Computed values

compound & case & theory & remark & result \\
\hline
SiH$_{3}$CH$_{3}$* → SiH$_{2}$CH$_{3}$* + H* over Si-terminated NiSi$_{2}$(111) in the presence of 5.2 CH$_{3}$ per nm² & surface cell area 1.15 nm² & harmonic transition-state theory on optB88-vdW//rev-vdW-DF2 & the same calculation in rev-vdW-DF2 missed its lab check on clean surfaces' barriers & log10 of the forward rate constant in s⁻¹ (200 °C) 1.8; log10 of the forward rate constant in s⁻¹ (300 °C) 3.5; log10 of the forward rate constant in s⁻¹ (400 °C) 4.7; log10 of the backward rate constant in s⁻¹ (300 °C, per site at unit coverages) 1.4; log10 of the reaction probability per collision from the gas (300 °C, if the layer doesn't block it) -8.4 \\
Al(CH$_{3}$)$_{3}$F_ads + MoF$_{5}$_ads → Al(CH$_{3}$)$_{2}$F_ads + Mo(CH$_{3}$)F$_{5}$_ads over Mo(111) & - & harmonic transition-state theory on RPBE//rev-vdW-DF2 & only an estimate, as no saddle converged; further bonds break past the saddle & log10 of the forward rate constant in s⁻¹ (200 °C, per site at unit coverages) -7.4; log10 of the forward rate constant in s⁻¹ (300 °C, per site at unit coverages) -3.7; log10 of the forward rate constant in s⁻¹ (400 °C, per site at unit coverages) -1.0; log10 of the backward rate constant in s⁻¹ (300 °C, per site at unit coverages) -5.8 \\